gas-phase dissociative ionization e⁻ + SiMe2(NHMe) → SiMe2⁺ + NHMe + 2 e⁻ by r2SCAN-D4//ωB97X-D3(BJ) (remark: not checked against measurements) => thermochemical threshold energy at 0 K 10.74 eV
δ-Pd₂Al₃, geometry optimized at the r²SCAN level by HSE06 + Boltzmann transport with a constant mean free path (remark: not checked against measurements) => transverse orbital magnetoresistance Δρ/ρ (averaged over three axes, with field times mean free path at 100 T nm) 0.91 %, transverse orbital magnetoresistance Δρ/ρ (averaged over three axes, with field times mean free path at 1000 T nm) 27 %, longitudinal orbital magnetoresistance Δρ/ρ (averaged over three axes, with field times mean free path at 100 T nm) 0.41 %, longitudinal orbital magnetoresistance Δρ/ρ (averaged over three axes, with field times mean free path at 1000 T nm) 7.7 %
Pt₃Ge₂ in Cmcm, DFT-r2SCAN optimised structure, a0 < c0 < b0 by LAK + Boltzmann transport with a constant mean free path (remark: the same calculation in r2SCAN missed its lab check; a component's sign depends on the scattering that is assumed) => ordinary weak-field Hall coefficient at 295 K (negative if electron-like) (field along a) 0.223 ×10⁻¹⁰ m³/C, ordinary weak-field Hall coefficient at 295 K (negative if electron-like) (field along b) -0.379 ×10⁻¹⁰ m³/C, ordinary weak-field Hall coefficient at 295 K (negative if electron-like) (field along c) -1.30 ×10⁻¹⁰ m³/C, ordinary weak-field Hall coefficient at 295 K (negative if electron-like) (averaged over directions) -0.485 ×10⁻¹⁰ m³/C
amorphous In-Ga-Zn oxide (In:Ga:Zn = 5:1:3), O atom (bonded to 3 In; 3.24 Å from the defect) at an O vacancy (charge +2; the missing O was bonded to 3 In and 1 Zn; nearest metals In at 2.3 Å, In at 2.7 Å, Zn at 2.7 Å, In at 2.8 Å and In at 3.4 Å) by r²SCAN (remark: such values missed their lab check; a learned potential made the glass; includes a lasting rearrangement of the glass) => quadrupole coupling C_Q of ¹⁷O 4.51 MHz, field-gradient asymmetry η 0.76